[r2SCAN] C8H12N2S2Zn2 (space group Cmc21): electronic band gap at the r2SCAN level without SOC = 3.45 eV
[r²SCAN+rVV10] C13H13N3OS (space group P21): S quadrupolar coupling constant C_Q (absolute value) = 35.5 MHz, S NQR frequency ν_NQR (highest line) = 18.9 MHz